Formula, Space group, Case, Method, Remark, ΔE_f [eV]
TaNbC2, P4/mmm, "neutral Ta vacancy, 32-atom cell, from the pure elements", r2SCAN, doubtful, 4.13
ordered Ge1.5Si1.5N4, P-6, "neutral V_Ge defect, supercell size: 28 atoms, reference: pure elements", RPBE, doubtful: it includes the strain energy of another functional's geometry, 8.52
TaSiC2, R3m, "neutral C_Si defect, supercell size: 28 atoms, reference: pure elements", PBEsol, -, 4.24
WRe2, P-3m1, "neutral H_i defect, 24-atom simulation cell, W-rich chemical potentials", r2SCAN, doubtful: it includes the strain energy of another functional's geometry, 0.26
ZnO, F-43m, "neutral Zn interstitial, 32-atom cell, O-rich", PBE, -, 6.25
NbWMo2S8, Pmm2, "neutral S_Mo defect (site 1 of 2), supercell size: 24 atoms, reference: pure elements", revTPSS, doubtful: it includes the strain energy of another functional's geometry, 5.92
MoSi2-type AlAu2, -, "neutral V_Al defect, 27-atom simulation cell, Al-rich chemical potentials", PBE, -, 0.52
ordered In0.5Al1.5O3, R3, "neutral In_Al defect (site 1 of 3), supercell size: 40 atoms, reference: pure elements", SevenNet-l3i5 (machine-learned potential), -, 4.75
In3P2As, P3m1, "neutral As vacancy, 24-atom cell, from the pure elements", revPBE+D3, doubtful: it includes the strain energy of another functional's geometry, 2.29
ordered Ta0.5Nb0.5As0.5P0.5, Cm, "neutral V_Nb defect (next to 4 As and 2 P), supercell size: 36 atoms, reference: pure elements", PBE, doubtful: it includes the strain energy of another functional's geometry, 3.20
Na4Li2MnCl8, I4/mmm, "neutral Li-on-Na antisite, 30-atom cell, from the pure elements", r2SCAN, doubtful: it includes the strain energy of another functional's geometry, 0.15
ordered Hf0.75Zr0.25O2, Pmm2, "neutral V_O defect (site 5 of 6), supercell size: 24 atoms, reference: pure elements", PW91, doubtful: it includes the strain energy of another functional's geometry, 5.92
KInBr2, P-3m1, "neutral In_K defect, supercell size: 36 atoms, reference: pure elements", PBE, -, 2.15
SnMoS2Se2, P3m1, "neutral S-on-Mo antisite (site 1 of 2), 36-atom cell, from the pure elements", rVV10, -, 3.95
Si2GeC, P1, "neutral C_Si defect (site 4 of 6), supercell size: 36 atoms, reference: pure elements", MS2, doubtful: it includes the strain energy of another functional's geometry, 3.05
YSc3InN5, Cm, "neutral Sc vacancy (site 3 of 3), 30-atom cell, from the pure elements", PBEsol, doubtful: it includes the strain energy of another functional's geometry, 9.22
ordered Cd0.25Zn0.75Te, P3m1, "neutral Cd_i defect, supercell size: 32 atoms, reference: pure elements", PET-OMat-S (machine-learned potential), -, 1.63
1T-PtSe2, P-3m1, "neutral V_Pt defect, 27-atom simulation cell, Pt-rich chemical potentials", LDA, doubtful: it includes the strain energy of another functional's geometry, 2.25
CSi4, C2/m, "neutral C_Si defect (site 2 of 4), 30-atom simulation cell, Si-rich chemical potentials", revPBE, doubtful: it includes the strain energy of another functional's geometry, -1.44
ordered CdSe0.5Te0.5, P3m1, "neutral V_Se defect, supercell size: 36 atoms, reference: pure elements", LDA, -, 2.65
CdZn5S6, P3m1, "neutral S vacancy (site 1 of 6), 36-atom cell, from the pure elements", PET-OMat-S (machine-learned potential), -, 3.67
GeSSe, P3m1, "neutral Se_S defect (site 1 of 2), supercell size: 24 atoms, reference: pure elements", LDA, doubtful: it includes the strain energy of another functional's geometry, 0.22
Sn2CSi5, Cmm2, "neutral V_Si defect (site 2 of 3), supercell size: 32 atoms, reference: pure elements", vdW-DF-cx, doubtful: it includes the strain energy of another functional's geometry, 0.60
ordered MoSe1.75Te0.25, P3m1, "neutral Te_Mo defect (site 4 of 4), supercell size: 48 atoms, reference: pure elements", MACE-MPA-0+D3(BJ) (machine-learned potential), -, 3.98